Formula  Case  Functional  Remark  Result
threefold-coordinated Ge (three Ge neighbours) with added OH, close to the interface of GeO₂ on Ge(001)  distance from interface 2 into the Ge: 1.4 Å  HISS  one site in one model; the site was built around H, so may be tight; a lower structure may be missing; the passivant also bonds to other atoms; its depth differs with its charge; not checked against measurements  ΔE_pass vs. O₂ and H₂ molecules, Fermi level at the Ge midgap (exothermic < 0) -2.91 eV; energy of passivation by H₂O with elimination of 1/2 H₂ (E_F midway between the Ge VBM and CBM, negative if exothermic) -0.15 eV
Si dangling bond (backed by two Si and one O) with added OH near the interface of SiO2 on Si0.75Ge0.25(001) strained to Si  0.8 Å from interface 2 on the Si₀.₇₅Ge₀.₂₅ side  r2SCAN  one site in one model; the site was built around H, so may be tight; a lower structure may be missing; not checked against measurements  reaction energy for passivation exchanging atoms with gas-phase O₂ and H₂, Fermi level at mid-gap of Si₀.₇₅Ge₀.₂₅, exothermic negative -4.09 eV; passivation energy ΔE_pass with H₂O as precursor and 1/2 H₂ as by-product (negative = exothermic), E_F at midgap of Si₀.₇₅Ge₀.₂₅ -1.61 eV
Si₂N₂O on Si(001)  Si dangling bond (backed by three Si, a centre of the Pb family) with added OH near the interface, distance from interface 1 into the Si: 0.9 Å  r2SCAN  one site in one model; the site was built around H, so may be tight; a lower structure may be missing; its depth differs with its charge; not checked against measurements  ΔE_pass vs. O₂ and H₂ molecules, Fermi level at the Si midgap (exothermic < 0) -3.80 eV; energy of passivation by H₂O with elimination of 1/2 H₂ (E_F midway between the Si VBM and CBM, negative if exothermic) -1.31 eV